formula, space group, case, functional, remark, result
wolfram, Im-3m, "ordered substitutional alloy with Ca occupying 1/16 of the W sites, neutral W15Ca supercell, space group Pm-3m, uniaxial tension along [100], transverse stresses relaxed", r2SCAN meta-GGA, -, volumetric strain at a tensile strain of 1% 0.4 %; volumetric strain at a tensile strain of 2.5% 1.1 %; volumetric strain at a tensile strain of 5% 2.2 %; volumetric strain at a tensile strain of 7.5% 3.2 %; volumetric strain at a tensile strain of 10% 4.1 %; volumetric strain at a tensile strain of 12.5% 4.8 %
copper, Fm-3m, "ordered substitutional alloy with Si occupying 1/16 of the Cu sites, neutral Cu15Si cell with Im-3m symmetry, [110] tension, lateral contraction and shears free to relax", r2SCAN meta-GGA, -, volumetric strain at a tensile strain of 1% 0.3 %; volumetric strain at a tensile strain of 2.5% 0.7 %; volumetric strain at a tensile strain of 5% 1.2 %; volumetric strain at a tensile strain of 6.2% 1.3 %; volumetric strain at a tensile strain of 6.9% 1.4 %; volumetric strain at a tensile strain of 7.5% 1.4 %
ruthenium metal, P63/mmc, "ordered substitutional alloy with Pt occupying 1/16 of the Ru sites, cell formula Ru15Pt, SG P-6m2, charge 0, tensile axis [0001], other σ_ij = 0", r2SCAN meta-GGA, -, volumetric strain at a tensile strain of 12.5% 7.4 %; volumetric strain at a tensile strain of 15% 8.8 %
SnS2, P-3m1, "1T polytype, in shear on (0001) along [1-100], other stresses relaxed", r2SCAN+rVV10, "the indices depend on the axes' setting, which may be turned 180° about c from the usual one", volumetric strain at a shear strain of 8.6% 1.1 %; volumetric strain at a shear strain of 9.2% 1.2 %; volumetric strain at a shear strain of 10.5% 1.4 %; volumetric strain at a shear strain of 14% 1.9 %
scandium trialuminide, Pm-3m, "L12-ordered, fully relaxed [210] tensile test", r2SCAN meta-GGA, -, volumetric strain at a tensile strain of 1% 0.7 %; volumetric strain at a tensile strain of 2.5% 1.7 %; volumetric strain at a tensile strain of 5% 3.3 %; volumetric strain at a tensile strain of 7.5% 4.6 %; volumetric strain at a tensile strain of 10% 5.9 %; volumetric strain at a tensile strain of 12.5% 7.2 %
zirconium oxide, P21/c, "baddeleyite cell with a < b < c and β = 99°, tensile strain along [100] under uniaxial-stress conditions", r2SCAN meta-GGA, -, volumetric strain at a tensile strain of 11.2% 5.1 %; volumetric strain at a tensile strain of 11.9% 5.4 %; volumetric strain at a tensile strain of 12.2% 5.7 %
ZnO, P63mc, "wurtzite structure, in biaxial tension in (10-10), equal strains in the plane, free along its normal", r2SCAN meta-GGA, -, dilatation (V − V_0)/V_0 at ε_biaxial = 0.8% 0.7 %; dilatation (V − V_0)/V_0 at ε_biaxial = 2% 1.7 %; dilatation (V − V_0)/V_0 at ε_biaxial = 4% 3.4 %; dilatation (V − V_0)/V_0 at ε_biaxial = 6% 5.1 %; dilatation (V − V_0)/V_0 at ε_biaxial = 8% 6.8 %; dilatation (V − V_0)/V_0 at ε_biaxial = 10% 8.6 %
tantalum monocarbide, Fm-3m, under [100] uniaxial tensile stress, r2SCAN meta-GGA, past the first instability in r2SCAN, volumetric strain at a tensile strain of 5% 3.5 %